(001)-oriented Hf<sub>2</sub>TiC<sub>3</sub> surface [Immm], d<sub>slab</sub> = 14.3 Å
functional: DFT-PBE
mean density of states in a window of roughly ±0.2 eV centred on E<sub>F</sub>: 0.268 states/eV per atom